Q: What does r2SCAN+U give for SrMoO3 [P21/m] (remark: without LO-TO splitting)?
A: The maximum zone-center phonon frequency (no LO-TO splitting) is 733 cm^-1.

Task: estimate the r2SCAN+rVV10 result for C4H8ClLiO2 [P2_12_12_1, #19].
Answer: mean phonon frequency ⟨ω⟩ for Li atoms 386 cm^-1, mean phonon frequency ⟨ω⟩ for H atoms 1712 cm^-1, mean phonon frequency ⟨ω⟩ for C atoms 830 cm^-1, mean phonon frequency ⟨ω⟩ for O atoms 548 cm^-1 and mean phonon frequency ⟨ω⟩ for Cl atoms 126 cm^-1

Task: estimate the r2SCAN meta-GGA result for Ba6O12Ru2Zn [C2/m, #12] (T/K = 300).
Answer: lattice contribution to the thermal conductivity parallel to a 3.5 W/(m·K), lattice thermal conductivity along the b axis 4.0 W/(m·K) and lattice part of the thermal conductivity along c 3.8 W/(m·K)

Q: What does r2SCAN+U and HSE06 give for F6FeLiMn [P321, #150] (remark: signs depend on the cell's orientation)?
A: The e11 coefficient is 0.04 C/m² and the e14 coefficient is 0.20 C/m².

Task: estimate the r2SCAN+rVV10 result for Bi3HfK3Se8 [R-3m, #166] (remark: without LO-TO splitting).
Answer: maximum zone-center phonon frequency (no LO-TO splitting) 181 cm^-1

Task: estimate the r2SCAN meta-GGA result for F6K2Rh [P-3m1, #164].
Answer: mean phonon frequency ⟨ω⟩ for K atoms 113 cm^-1, mean phonon frequency ⟨ω⟩ for Rh atoms 273 cm^-1 and mean phonon frequency ⟨ω⟩ for F atoms 277 cm^-1

Q: What does r2SCAN meta-GGA give for Ac2O2Se [P-3m1, #164] (remark: without LO-TO splitting)?
A: The maximum zone-center phonon frequency (no LO-TO splitting) is 374 cm^-1.

Task: estimate the r2SCAN + spin-orbit coupling result for BiLiYb [Pnma, #62] (remark: The undoped crystal's own electrons and holes change the coefficient by 10 μV/K or more up to 10²¹ per cm³ at 300 K, up to 10²¹ at 600 K and up to 10²¹ at 900 K, and the second set's often at heavier doping and lower temperature too. Those values, of which some even have their sign reversed, hang on the overlap, and on giving electrons and holes the same relaxation time. r2SCAN can close a real gap; The holes are so heavy that they may hop rather than move in bands, which the calculation assumes).
Answer: intrinsic σ/τ at 300 K 32 ×10¹⁸ per Ω m s, intrinsic σ/τ at 600 K 62 ×10¹⁸ per Ω m s and intrinsic σ/τ at 900 K 86 ×10¹⁸ per Ω m s